{"formula": "Si", "sg": "I4/mmm", "case": "started as I4/mmm", "xc": "DFT (PBE)", "density of states within about 0.2 eV of the Fermi level [states/eV per atom]": 0.403, "mean Fermi velocity [10⁵ m/s]": 17.67, "energy relative to the diamond structure [meV/atom]": 476.1}
{"formula": "Ni3VTe8", "case": "2D sheet, +1.5% biaxial strain in its plane", "xc": "DFT (r2SCAN)", "density of states within about 0.2 eV of the Fermi level [states/eV per atom]": 0.464, "spin polarisation near the Fermi level [%]": 28.04, "largest spin moment on one atom [μB]": 1.676}
{"formula": "δ′-NbN", "xc": "optB86b-vdW", "density of states within about 0.2 eV of the Fermi level [states/eV per atom]": 0.197, "mean Fermi velocity [10⁵ m/s]": 4.562}
{"formula": "GeSi7", "sg": "R3", "case": "+2.25% shear strain between [1-100] and [0001]", "xc": "DFT-LDA", "density of states within about 0.2 eV of the Fermi level [states/eV per atom]": 0.111, "energy relative to the unstrained cell [meV/atom]": 1.919, "shear stress [GPa]": 1.505}
{"formula": "TaTi2NiSi4", "sg": "Pm", "xc": "revPBE", "remark": "doubtful: the average over energy may be far from the value at the Fermi level itself, and can even change the other way", "density of states within about 0.2 eV of the Fermi level [states/eV per atom]": 0.508}
{"formula": "ZrHf", "sg": "P-6m2", "case": "+1.5% biaxial strain in the (0001) plane", "xc": "DFT (PBEsol)", "density of states within about 0.2 eV of the Fermi level [states/eV per atom]": 0.893, "energy relative to the unstrained cell [meV/atom]": 5.519, "mean in-plane stress, positive in tension [GPa]": 2.581}
{"formula": "ZnIn2Pd", "sg": "Pmm2", "case": "on the lattice of PdCd2Zn", "xc": "revPBE", "density of states within about 0.2 eV of the Fermi level [states/eV per atom]": 0.330, "mean Fermi velocity [10⁵ m/s]": 7.590}
{"formula": "Pb2ZrVS6", "sg": "P-3m1", "xc": "DFT (PBE)", "density of states within about 0.2 eV of the Fermi level [states/eV per atom]": 0.315, "spin polarisation near the Fermi level [%]": 46.21, "largest spin moment on one atom [μB]": 0.631}
{"formula": "RuNi", "sg": "P4/mmm", "xc": "DFT (r2SCAN)", "density of states within about 0.2 eV of the Fermi level [states/eV per atom]": 1.181, "mean Fermi velocity [10⁵ m/s]": 4.282}
{"formula": "Sn3CuO4", "case": "2D sheet, +1.5% uniaxial strain in its plane, at right angles to a shortest lattice vector", "xc": "DFT (PBEsol)", "density of states within about 0.2 eV of the Fermi level [states/eV per atom]": 0.215, "spin polarisation near the Fermi level [%]": 12.94, "largest spin moment on one atom [μB]": 0.276, "energy relative to the unstrained cell [meV/atom]": 1.659, "uniaxial stress, positive in tension [N/m]": 1.111}
{"formula": "As", "sg": "Pm-3m", "xc": "WC", "remark": "doubtful", "density of states within about 0.2 eV of the Fermi level [states/eV per atom]": 0.403}
{"formula": "GaIn4AsSb4", "sg": "R-3m", "case": "at 1 GPa", "xc": "DFT-LDA", "density of states within about 0.2 eV of the Fermi level [states/eV per atom]": 0.564}
{"formula": "Mn3Co4", "sg": "R-3m", "case": "-1% biaxial strain in the (0001) plane", "xc": "DFT-LDA", "density of states within about 0.2 eV of the Fermi level [states/eV per atom]": 1.506, "energy relative to the unstrained cell [meV/atom]": 4.589, "mean in-plane stress, positive in tension [GPa]": -7.873}
{"formula": "Ni2Pt2SiGe3", "sg": "Pm", "case": "-1% biaxial strain in the (001) plane", "xc": "DFT (PBEsol)", "density of states within about 0.2 eV of the Fermi level [states/eV per atom]": 0.358, "energy relative to the unstrained cell [meV/atom]": 2.224, "mean in-plane stress, positive in tension [GPa]": -2.416}
{"formula": "MoTaSTe3", "sg": "P3m1", "case": "+0.75% shear strain between [1-100] and [0001]", "xc": "rev-vdW-DF2", "density of states within about 0.2 eV of the Fermi level [states/eV per atom]": 0.617, "energy relative to the unstrained cell [meV/atom]": 0.045, "shear stress [GPa]": 0.092}
{"formula": "HfTi2", "sg": "C2/m", "case": "+2.4% uniaxial strain along [001], other dimensions held", "xc": "DFT-LDA", "density of states within about 0.2 eV of the Fermi level [states/eV per atom]": 1.181}
{"formula": "L10 ZnNi", "sg": "P4/mmm", "case": "+1% uniaxial strain along [110]", "xc": "DFT (PBE)", "density of states within about 0.2 eV of the Fermi level [states/eV per atom]": 0.314, "energy relative to the unstrained cell [meV/atom]": 0.378, "uniaxial stress, positive in tension [GPa]": 1.003}
{"formula": "ZnPdBaAs2", "sg": "C2/m", "case": "+1.6% biaxial strain in the (001) plane", "xc": "revPBE", "density of states within about 0.2 eV of the Fermi level [states/eV per atom]": 0.469}
{"formula": "Mn2PBr", "sg": "P3m1", "xc": "DFT-LDA", "remark": "doubtful", "density of states within about 0.2 eV of the Fermi level [states/eV per atom]": 0.582, "spin polarisation near the Fermi level [%]": -41.02}
{"formula": "AlRhAgPt", "sg": "Pmmm", "xc": "SCAN", "density of states within about 0.2 eV of the Fermi level [states/eV per atom]": 0.746, "mean Fermi velocity [10⁵ m/s]": 3.625}
{"formula": "GdY", "sg": "R-3m", "case": "on the lattice of LaY", "xc": "DFT (PBE)", "density of states within about 0.2 eV of the Fermi level [states/eV per atom]": 2.071, "mean Fermi velocity [10⁵ m/s]": 2.288, "spin polarisation near the Fermi level [%]": -19.85, "largest spin moment on one atom [μB]": 6.896}
{"formula": "MoWP2Br2", "sg": "P-6m2", "case": "at 0.5 GPa", "xc": "r2SCAN+rVV10", "density of states within about 0.2 eV of the Fermi level [states/eV per atom]": 0.994}
{"formula": "Ga2NP", "sg": "P3m1", "case": "on the lattice of Al2NP", "xc": "PBE+D4", "density of states within about 0.2 eV of the Fermi level [states/eV per atom]": 0.073}
{"formula": "MnCo2Fe3", "sg": "P-3m1", "xc": "DFT-LDA", "density of states within about 0.2 eV of the Fermi level [states/eV per atom]": 1.143, "spin polarisation near the Fermi level [%]": 19.22, "largest spin moment on one atom [μB]": 2.570}
{"formula": "SnTe", "sg": "Cmcm", "case": "-0.5% uniaxial strain along [100]", "xc": "rev-vdW-DF2", "remark": "doubtful", "density of states within about 0.2 eV of the Fermi level [states/eV per atom]": 0.029}
{"formula": "NbWCo6", "sg": "P-6m2", "xc": "DFT (r2SCAN)", "density of states within about 0.2 eV of the Fermi level [states/eV per atom]": 0.455, "spin polarisation near the Fermi level [%]": -26.07, "largest spin moment on one atom [μB]": 0.754}
{"formula": "Cr6ZnGeC2", "sg": "P4/mmm", "xc": "LAK", "density of states within about 0.2 eV of the Fermi level [states/eV per atom]": 0.939}
{"formula": "Rh2P", "sg": "Fm-3m", "xc": "MS2", "density of states within about 0.2 eV of the Fermi level [states/eV per atom]": 0.304, "mean Fermi velocity [10⁵ m/s]": 9.016}
{"formula": "Nb2AsP", "sg": "Imm2", "case": "+2% biaxial strain in the (001) plane", "xc": "TPSS", "remark": "doubtful", "density of states within about 0.2 eV of the Fermi level [states/eV per atom]": 0.178}
{"formula": "rock-salt GeC", "xc": "r2SCAN+D3(BJ)", "density of states within about 0.2 eV of the Fermi level [states/eV per atom]": 0.387, "mean Fermi velocity [10⁵ m/s]": 7.119, "energy relative to the Imm2 structure [meV/atom]": 406.6}
{"formula": "TlMn2V", "sg": "Fm-3m", "case": "on the lattice of VMn2Al", "xc": "DFT (r2SCAN)", "remark": "doubtful", "density of states within about 0.2 eV of the Fermi level [states/eV per atom]": 0.560, "mean Fermi velocity [10⁵ m/s]": 3.651, "spin polarisation near the Fermi level [%]": -15.40, "shear modulus (Hill average) [GPa]": 48.35, "Young's modulus (Hill average) [GPa]": 133.3, "elastic constant C11 [GPa]": 203.6}
{"formula": "Al5CuNiPt2", "sg": "P3m1", "case": "+1.5% uniaxial strain along [0001], other dimensions held", "xc": "DFT (PBEsol)", "density of states within about 0.2 eV of the Fermi level [states/eV per atom]": 0.485, "uniaxial stress, positive in tension [GPa]": 2.525}